At the r²SCAN on r²SCAN+rVV10 geometries level, one H2 molecule in a-SiO$_2$ with a low mass density (single-cell bottleneck, center-to-nearest-atom distance 3.24 Å in the pristine glass, closest approach 2.95 Å between H and O) (remark: not checked against measurements; the glass is a bond-switching model; the top is approximate, as no saddle converged) shows a percolation barrier for permeation through the glass, measured from the free gas of -0.01 eV and a diffusion energy barrier ΔE$_{diff}$ (top of the easiest pathway through the glass, with the lowest-energy site as zero) of 0.03 eV.
According to r2SCAN, an In atom (bonded to 6 O at 2.08 to 2.31 Å) in amorphous indium gallium oxide with an atomic In:Ga ratio of 2:1 (quenched structure 1, no defects) (remark: such values missed their lab check, which had only other elements; a learned potential made the glass) has a ¹¹⁵In nuclear quadrupole coupling constant (C_Q) of -128 MHz and a η (EFG) of 0.74.
At the LAK on r²SCAN geometries level, an O atom (bonded to 1 In and 2 Ga; 3.45 Å from the defect) at an O vacancy (charge 0; the missing O was bonded to 1 In, 1 Ga and 1 Zn; nearest metals Ga at 1.4 Å, Zn at 1.6 Å, In at 2.4 Å, Ga at 3.1 Å and In at 3.4 Å) in amorphous In-Ga-Zn oxide (In:Ga:Zn = 1:3:2) (remark: such values missed their lab check; a learned potential made the glass) shows a ¹⁷O quadrupolar coupling constant C_Q of -4.73 MHz.
According to transition-state theory on optB88-vdW//r²SCAN+rVV10, HfCl4 adsorbed on a full inhibitor layer of acetylacetone (enol) (bound by Hacac → C5H7O2* + ½ H2; 3.4 per nm²), less one molecule per cell, on bare TiN(100) (1.78 nm² cell, gas at 10 Pa) (remark: not checked against measurements; it binds more strongly between the inhibitors; with estimated vibrations) has a log10 of the fractional coverage of physisorbed or chemisorbed intact molecules in equilibrium with the gas at 250 °C, not counting reactions of -8.9.
According to r²SCAN ΔSCF on HSE06 geometries, a Si atom (bonded to 4 O at 1.61 to 1.64 Å; 2.0 Å into the amorphous SiO2 from the interface) in a stack of SiO$_2$/Si(001) interface (remark: atoms' shifts narrowly missed their lab check; one small model of the interface; the frozen core made Si's shifts 12% too large in test molecules; includes this model's interface dipole) has a ΔBE(Si 2p) vs. the mean in the Si interior of 4.35 eV.
According to ωB97M-V//PBE0-D3(BJ), the gas-phase reaction Mn(MeCp)(CO)3 → Mn(MeCp)(CO)2 + CO (remark: this method missed its lab check; unsure, as CCSD(T) disagrees; a ground state's spin is unsure) has a reaction enthalpy for bond cleavage at 298 K of 180.4 kJ/mol, a reaction free energy at 298 K and 1 bar of 128 kJ/mol, a reaction free energy at 500 K and 1 bar of 92 kJ/mol and a reaction free energy at 700 K and 1 bar of 56 kJ/mol.
At the r²SCAN+rVV10 level, Al$_{0.67}$Sc$_{0.33}$N (wurtzite), Ga content 16.7% of cation sites ((0001) epitaxial film, +3% biaxial strain, alloy modeled by one Al$_{24}$Sc$_{16}$Ga$_8$N$_{48}$ SQS) (remark: this method missed its lab check) shows a kt2 (electromechanical coupling) of 33.9 %.
At the r²SCAN+rVV10 with HSE06 band edges level, Ru$_{B}$ in h-BN [P6$_3$/mmc] (chemical potentials referenced to the elemental phases) (remark: not converged with the cell's size; not checked against measurements) shows a midgap formation energy of 7.69 eV and a defect charge state q (E$_F$ at midgap) of 0.00 e.
According to transition-state theory on r²SCAN+rVV10 (no better than guessing on published processes), the initial uptake of tricarbonyl(2,3-dimethylbutadiene)ruthenium after the inhibitor acetylacetone (enol) (100 Pa; a full layer wherever it stays) on bare Ru(0001) versus amorphous Si3N4 with 4.3 NH2 and 4.3 NH per nm² (precursor at 10 Pa) (remark: this method missed its lab check on sticking probabilities; first steps on ideal surfaces, not a film's selectivity; one patch of a glass that a learned potential made; the slab has a lower form; this approach missed its lab check on selectivity; uptake on Ru(0001) may be too high) has a log10[uptake rate on Ru(0001) / uptake rate on Si$_3$N$_4$] at 150 °C of -2.0, a log10[uptake rate on Ru(0001) / uptake rate on Si$_3$N$_4$] at 250 °C of -2.1 and a log10[uptake rate on Ru(0001) / uptake rate on Si$_3$N$_4$] at 350 °C of -2.2.
At the PBEsol (partly with r²SCAN force constants) + T-matrix and Boltzmann transport level, Cl$_{C}$ in 3C-SiC (q = +1, without phonon-carrier scattering) (remark: the same calculation in r2SCAN missed its lab check on dopants that give free carriers; the defect's scattering is probably a little low; may not be converged in the phonon mesh; from a small supercell, whose images affect the defect strongly) shows a lattice heat conductivity for 1 × 10¹⁷ defects per cubic centimetre at 300 K of 481 W m⁻¹ K⁻¹, a phononic thermal conductivity at 300 K with 1 × 10¹⁸ defects per cubic centimeter of 465 W m⁻¹ K⁻¹, a lattice thermal conductivity (LTC) with 1 × 10^19 defects/cm^3 at T = 300 K of 381 W m⁻¹ K⁻¹, a lattice thermal conductivity at 300 K for a defect concentration of 1 × 10²⁰ cm⁻³ of 220 W m⁻¹ K⁻¹ and a 300 K lattice thermal conductivity at a defect density of 1E21 cm-3 of 102 W m⁻¹ K⁻¹.
At the rev-vdW-DF2 on r²SCAN+rVV10 geometries level, one triplet O2 molecule in hydrogen-free silicon oxycarbide glass with 9 atomic percent carbon (simulated as Si$_{42}$C$_{10}$O$_{64}$) (at the bottleneck of one cell, ring of 6 Si, 1 C and 5 O atoms, centered 1.7 Å from the nearest atom of the unperturbed glass, shortest contact O–O 2.31 Å) (remark: not checked against measurements; the glass is a bond-switching model; the search can miss sites where the gas takes an electron or reacts) shows a percolation barrier for permeation through the glass, measured from the free gas of 2.25 eV and a diffusion energy barrier ΔE$_{diff}$ (top of the easiest pathway through the glass, with the lowest-energy site as zero) of 2.51 eV.
At the harmonic transition-state theory on rev-vdW-DF2 level, CH$_3$CH(CH$_3$)NCHCNC(CH$_2$)CH$_3$(ads) → CH$_3$CH(CH$_2$)NCHCNC(CH$_2$)CH$_3$(ads) + H(ads) on Ni-terminated δ-Ni$_2$Si(100) (axes b < a < c) (remark: this method missed its lab check on barriers) shows a log10(k$_1$/s⁻¹), forward step, T = 200 °C of 4.2, a log10(k$_1$/s⁻¹), forward step, T = 300 °C of 5.4, a log10(k$_1$/s⁻¹), forward step, T = 400 °C of 6.4 and a log10 of the reverse rate coefficient in s⁻¹ per surface site at 300 °C, for unit coverages of the reacting species of 9.1.